DFT results

r2SCAN+rVV10 gives a single Ag adatom on bare rutile TiO2(110) (remark: may depend on the cell and k-mesh; depends on the slab's thickness) a nearest-neighbor O distance at the saddle point of the minimum-barrier hop of 2.21 angstrom, a saddle-point height over the outermost atom of the clean surface, lowest-energy hopping path of 1.63 angstrom, a Bader charge at the saddle point for the most favorable hop of 0.73 e and a size of the adatom's Hirshfeld spin moment at the activated state of the easiest hop of 0.00 μ_B.

r2SCAN+rVV10 gives an isolated Hf adatom on the bare MgO(100) surface a nearest-neighbor O distance at the saddle point of the minimum-barrier hop of 2.45 angstrom, a saddle-point height over the outermost atom of the clean surface, lowest-energy hopping path of 2.15 angstrom, a Bader charge at the saddle point for the most favorable hop of 0.04 e and a size of the adatom's Hirshfeld spin moment at the activated state of the easiest hop of 1.62 μ_B.

r2SCAN+rVV10 gives Ir/wurtzite ZnO(10-10) (single adatom, bare surface) a nearest-neighbor O distance at the saddle point of the minimum-barrier hop of 1.84 angstrom, a saddle-point height over the outermost atom of the clean surface, lowest-energy hopping path of 1.15 angstrom, a Bader charge at the saddle point for the most favorable hop of 0.04 e and a size of the adatom's Hirshfeld spin moment at the activated state of the easiest hop of 0.86 μ_B.